DFT results

## Na3AgBr3I (space group Pm-3m)
HSE06 results
remark: doubtful: the cell and its end members may not have kept one structure
mixing enthalpy with respect to Pm-3m Na4Br3I and Pm-3m Ag4Br3I: 21.20 meV/atom